crystal, space group, case, functional, remark, result
amorphous InGaZnO4 of low density (4.75 g/cm³), -, "O atom (bonded to 1 In, 1 Ga and 1 Zn; to 2 In, 1 Ga and 1 Zn without the defect; 2.35 Å from the defect) at an O vacancy holding one H (charge +1; as H on metal; the missing O was bonded to 1 In, 1 Ga and 2 Zn; nearest metals Zn at 1.7 Å, Zn at 1.9 Å, Ga at 2.2 Å, In at 2.5 Å and Zn at 3.1 Å)", r²SCAN, such values missed their lab check; a learned potential made the glass, ¹⁷O quadrupole coupling C_Q (eQV_zz/h) 4.72 MHz; asymmetry parameter η of the electric field gradient tensor 0.70
"methylated amorphous SiO2 (a model of SiOCH), with 2.8 Si-CH3 and 1.4 OH per nm²", -, "reaction OH* + BuCCH → C6H9* + H2O (BuCCH = 1-hexyne), 1.45 nm² cell", ωB97M-V//r2SCAN+rVV10, r2SCAN+rVV10 missed its lab check on barriers; one patch of a glass that a learned potential made; the slab may have a lower form, Ea from the adsorbed state 2.65 eV; ETS relative to the separated reactants 1.83 eV
Mo, Im-3m, "free-standing 1.12 nm thick (110) film, 5 atomic layers, with 7.1 F atoms/nm² adsorbed in an ordered layer on the top face", RPBE on rescaled r2SCAN geometries, -, N(EF) per atom of the conductor 0.745 states/(eV atom)
adsorbed cyclo-SiSiSi on the (0001) surface of ruthenium, -, -, rev-vdW-DF2, this method missed its lab check; an adsorbate's atoms are at most weakly bonded to each other, "E_f (vs. SiH4(g), H2(g)) -3.75 eV"
diamond cubic Si, Fd-3m, "interstitial Os, charge +1, spin 1/2, about D2d symmetry, nucleus: Os with 10 Si at 2.45 to 2.75 Å, part of the defect and with the most spin", HSE, sensitive to the k-mesh, N↑ − N↓ in the atom's Voronoi cell 0.457 electrons; s-orbital spin population in the atom's PAW sphere 0.027 electrons; local p-channel spin population (PAW-sphere projection) 0.003 electrons; integrated d spin density inside the atomic PAW sphere 0.436 electrons; f-orbital spin population in the atom's PAW sphere -0.001 electrons
aminated monoclinic HfO2(001) with 3.8 × 10¹⁴ cm⁻² bridging NH2 and 3.8 × 10¹⁴ cm⁻² bridging OH, -, "C atom (in C5H7O2; bonded to O and 2 C; one of 2 alike) of reacted acetylacetone (enol) (split into C5H7O2 (on Hf) and H (on N)), adsorption density 0.95 nm⁻²", r2SCAN ΔSCF on r2SCAN+rVV10 geometries, "its lab check passed, but had no case like this; the surface is metastable, as it has a lower form; other products may be lower; less sure, as electrons probably drifted into a level that the hole pulls down", BE(C 1s) relative to E_vac of the surface prior to adsorption (single-line experimental calibration) 291.88 eV